Computed values

When intermetallic Ni₃Cu₇ (C2/m) (+3% equibiaxial strain in (010)) is calculated with r2SCAN meta-GGA, the density of electronic states g(E) within roughly 0.2 eV on either side of the Fermi level is 0.591 states/eV per atom, the E(ε) − E(0) is 8.420 meV/atom and the mean in-plane stress σ∥ (positive = tensile) is 3.443 GPa.